* third transition state in the aqueous cleavage of the Si-O bond of Si(OH)3-OHf(OH)3 (a cluster model of a silicate of Hf) by acid hydrolysis with H3O⁺, 3 further explicit waters, etchant at 1 mol/L, associative path; at this point: Si-O breaks: ωB97M-V/SMD//B3LYP-D4 Si-O Wiberg bond order (bond to the leaving group) 0.21, intrinsic atomic orbital charge on the central Si 1.90 e, intrinsic atomic orbital charge on the leaving O -0.81 e
* second intermediate in the aqueous cleavage of the Si-O bond of Si(OH)2F-OSiH3 (a cluster model of SiO2) by water (helped by H3PO4), 3 further explicit waters, etchant at 1 mol/L, associative path; at this point: adduct: ωB97M-V/SMD//B3LYP-D4 Si-O Wiberg bond order (bond to the leaving group) 0.52, intrinsic atomic orbital charge on the central Si 1.91 e, intrinsic atomic orbital charge on the leaving O -1.00 e
* first transition state in the aqueous cleavage of the Si-O bond of Si(OSi(OH)3)F2-OSi(OH)3 (a cluster model of SiO2) by F⁻, 3 further explicit waters, etchant at 1 mol/L, associative path; at this point: Si-F forms: ωB97M-V/SMD//B3LYP-D4 Si-O Wiberg bond order (bond to the leaving group) 0.74, intrinsic atomic orbital charge on the central Si 2.03 e, intrinsic atomic orbital charge on the leaving O -1.02 e, Si-F Wiberg bond order (forming bond) 0.19
* intermediate in the aqueous cleavage of the Si-O bond of Si(NHSiH3)(OSiH3)(OH)-OSiH3 (a cluster model of silicon oxynitride) by HF with H3O⁺, 3 further explicit waters, etchant at 1 mol/L, its parts already together, associative path; at this point: adduct: ωB97M-V/SMD//B3LYP-D4 Si-O Wiberg bond order (bond to the leaving group) 0.70, intrinsic atomic orbital charge on the central Si 1.89 e, intrinsic atomic orbital charge on the leaving O -1.02 e, Si-F Wiberg bond order (new bond) 0.51
* second transition state in the aqueous cleavage of the Si-O bond of Si(OSi(OH)3)2F-OSi(OH)3 (a cluster model of SiO2) by OH⁻, 3 further explicit waters, etchant at 1 mol/L, associative path; at this point: Si-O breaks: ωB97M-V/SMD//B3LYP-D4 Si-O Wiberg bond order (bond to the leaving group) 0.23, intrinsic atomic orbital charge on the central Si 1.95 e, intrinsic atomic orbital charge on the leaving O -1.02 e
* fourth transition state in the aqueous cleavage of the Si-O bond of Si(OH)2-O in the ring Si(OH)2O(SiH2O)4 (a cluster model of SiO2) by water, 3 further explicit waters, in pure water, associative path; at this point: Si-O breaks: ωB97M-V/SMD//B3LYP-D4 Si-O Wiberg bond order (bond to the leaving group) 0.23, intrinsic atomic orbital charge on the central Si 1.90 e, intrinsic atomic orbital charge on the leaving O -0.86 e
* intermediate in the aqueous cleavage of the Si-O bond of Si(OH)3-OTi(OH)3 (a cluster model of a silicate of Ti) by F⁻, 3 further explicit waters, etchant at 1 mol/L, associative path; at this point: adduct: ωB97M-V/SMD//B3LYP-D4 Si-O Wiberg bond order (bond to the leaving group) 0.57, intrinsic atomic orbital charge on the central Si 1.91 e, intrinsic atomic orbital charge on the leaving O -0.83 e, Si-F Wiberg bond order (new bond) 0.47
* intermediate in the aqueous cleavage of the Si-O bond of SiF2-O in the ring SiF2O(SiH2O)3 (a cluster model of SiO2) by OH⁻, 3 further explicit waters, etchant at 1 mol/L, associative path; at this point: adduct: ωB97M-V/SMD//B3LYP-D4 Si-O Wiberg bond order (bond to the leaving group) 0.66, intrinsic atomic orbital charge on the central Si 1.94 e, intrinsic atomic orbital charge on the leaving O -1.02 e
* first transition state in the aqueous cleavage of the Si-O bond of SiF2-O in the ring SiF2O(SiH2O)4 (a cluster model of SiO2) by water, 3 further explicit waters, in pure water, associative path; at this point: Si-O forms: ωB97M-V/SMD//B3LYP-D4 Si-O Wiberg bond order (bond to the leaving group) 0.72, intrinsic atomic orbital charge on the central Si 2.01 e, intrinsic atomic orbital charge on the leaving O -1.02 e, Si-O Wiberg bond order (forming bond) 0.24
* fourth transition state in the aqueous cleavage of the Si-O bond of Si(NHSiH3)2(OH)-OSiH3 (a cluster model of silicon oxynitride) by acid hydrolysis with H3O⁺, 3 further explicit waters, etchant at 1 mol/L, associative path; at this point: 2 H transfers: ωB97M-V/SMD//B3LYP-D4 Si-O Wiberg bond order (bond to the leaving group) 0.45, intrinsic atomic orbital charge on the central Si 1.78 e, intrinsic atomic orbital charge on the leaving O -0.91 e
* first intermediate in the aqueous cleavage of the Si-O bond of SiF3-OB(OH)2 (a cluster model of borosilicate glass) by F⁻, 3 further explicit waters, etchant at 1 mol/L, associative path; at this point: adduct: ωB97M-V/SMD//B3LYP-D4 Si-O Wiberg bond order (bond to the leaving group) 0.67, intrinsic atomic orbital charge on the central Si 2.06 e, intrinsic atomic orbital charge on the leaving O -0.89 e
* second transition state in the aqueous cleavage of the Si-O bond of SiF2-O in the ring SiF2O(SiH2O)2 (a cluster model of strained SiO2) by OH⁻, 3 further explicit waters, etchant at 1 mol/L, associative path; at this point: Si-O breaks: ωB97M-V/SMD//B3LYP-D4 Si-O Wiberg bond order (bond to the leaving group) 0.19, intrinsic atomic orbital charge on the central Si 2.00 e, intrinsic atomic orbital charge on the leaving O -1.04 e
* the second transition state in the aqueous cleavage of the Si-O bond of Si(OH)3-OSi(OH)3 (a cluster model of SiO2) by H3PO4, 3 further explicit waters, etchant at 1 mol/L, associative path; at this point: H transfer: ωB97M-V/SMD//B3LYP-D4 Si-O Wiberg bond order (bond to the leaving group) 0.42, intrinsic atomic orbital charge on the central Si 1.88 e, intrinsic atomic orbital charge on the leaving O -0.91 e
* the fourth transition state in the aqueous cleavage of the Si-O bond of Si(OSiH3)3-OH (a cluster model of SiO2) by HF with H3PO4, 3 further explicit waters, etchant at 1 mol/L, its parts already together, associative path; at this point: Si-O breaks: ωB97M-V/SMD//B3LYP-D4 Si-O Wiberg bond order (bond to the leaving group) 0.22, intrinsic atomic orbital charge on the central Si 1.94 e, intrinsic atomic orbital charge on the leaving O -0.70 e
* fourth transition state in the aqueous cleavage of the Si-O bond of Si(OH)2F-OSi(OH)3 (a cluster model of SiO2) by water (helped by H2PO4⁻), 3 further explicit waters, etchant at 1 mol/L, associative path; at this point: Si-O breaks: ωB97M-V/SMD//B3LYP-D4 Si-O Wiberg bond order (bond to the leaving group) 0.26, intrinsic atomic orbital charge on the central Si 1.94 e, intrinsic atomic orbital charge on the leaving O -0.88 e
* first transition state in the aqueous cleavage of the Si-O bond of Si(CH2Cl)(OH)2-OSiH3 (a cluster model of a low-k film or a silane's monolayer) by acid hydrolysis with H3O⁺, 3 further explicit waters, etchant at 1 mol/L, associative path; at this point: Si-O forms and H transfer: ωB97M-V/SMD//B3LYP-D4 Si-O Wiberg bond order (bond to the leaving group) 0.47, intrinsic atomic orbital charge on the central Si 1.78 e, intrinsic atomic orbital charge on the leaving O -0.90 e, Si-O Wiberg bond order (forming bond) 0.35
* second transition state in the aqueous cleavage of the Si-O bond of Si(OH)3-OHf(OH)3 (a cluster model of a silicate of Hf) by acid hydrolysis with H3O⁺, 3 further explicit waters, etchant at 1 mol/L, associative path; at this point: H transfer: ωB97M-V/SMD//B3LYP-D4 Si-O Wiberg bond order (bond to the leaving group) 0.58, intrinsic atomic orbital charge on the central Si 1.88 e, intrinsic atomic orbital charge on the leaving O -0.83 e
* intermediate in the aqueous cleavage of the Si-O bond of Si(OH)3-OTi(OH)3 (a cluster model of a silicate of Ti) by OH⁻, 3 further explicit waters, etchant at 1 mol/L, associative path; at this point: adduct: ωB97M-V/SMD//B3LYP-D4 Si-O Wiberg bond order (bond to the leaving group) 0.54, intrinsic atomic orbital charge on the central Si 1.86 e, intrinsic atomic orbital charge on the leaving O -0.81 e
* the third transition state in the aqueous cleavage of the Si-O bond of SiF3-OSi(CH3)3 (a cluster model of a silylated oxide or low-k film) by HF with H3O⁺, 3 further explicit waters, etchant at 1 mol/L, its parts already together, associative path; at this point: Si-O forms: ωB97M-V/SMD//B3LYP-D4 Si-O Wiberg bond order (bond to the leaving group) 0.45, intrinsic atomic orbital charge on the central Si 2.08 e, intrinsic atomic orbital charge on the leaving O -0.81 e
* the first transition state in the aqueous cleavage of the Si-O bond of SiF3-OGe(OH)3 (a cluster model of SiGe's oxide) by water (helped by H3PO4), 3 further explicit waters, etchant at 1 mol/L, associative path; at this point: Si-O forms: ωB97M-V/SMD//B3LYP-D4 Si-O Wiberg bond order (bond to the leaving group) 0.77, intrinsic atomic orbital charge on the central Si 2.06 e, intrinsic atomic orbital charge on the leaving O -0.98 e, Si-O Wiberg bond order (forming bond) 0.22
* the intermediate in the aqueous cleavage of the Si-O bond of Si(OH)3-OH by H2PO4⁻, 3 further explicit waters, etchant at 1 mol/L, associative path; at this point: adduct: ωB97M-V/SMD//B3LYP-D4 Si-O Wiberg bond order (bond to the leaving group) 0.34, intrinsic atomic orbital charge on the central Si 1.88 e, intrinsic atomic orbital charge on the leaving O -0.70 e
* the intermediate in the aqueous cleavage of the Si-O bond of Si(OSiH3)2(OH)-OH (a cluster model of SiO2) by F⁻, 3 further explicit waters, etchant at 1 mol/L, associative path; at this point: adduct: ωB97M-V/SMD//B3LYP-D4 Si-O Wiberg bond order (bond to the leaving group) 0.68, intrinsic atomic orbital charge on the central Si 1.90 e, intrinsic atomic orbital charge on the leaving O -0.88 e, Si-F Wiberg bond order (new bond) 0.46
* transition state 1 in the aqueous-phase Si–O scission of the SiO₂ model cluster SiF₃-OSi(OH)F₂ by HF, 3 further explicit waters, etchant at 1 mol/L, associative path; at this point: Si-F forms and H transfer: ωB97M-V/SMD//B3LYP-D4 Si-O Wiberg bond order (bond to the leaving group) 0.73, intrinsic atomic orbital charge on the central Si 2.12 e, intrinsic atomic orbital charge on the leaving O -1.02 e, Si-F Wiberg bond order (forming bond) 0.14
* third transition state in the aqueous cleavage of the Si-O bond of Si(OH)3-OSi(OH)3 (a cluster model of SiO2) by H2O2 (keeping its O-O bond), 3 further explicit waters, etchant at 1 mol/L, associative path; at this point: Si-O breaks: ωB97M-V/SMD//B3LYP-D4 Si-O Wiberg bond order (bond to the leaving group) 0.21, intrinsic atomic orbital charge on the central Si 1.91 e, intrinsic atomic orbital charge on the leaving O -0.88 e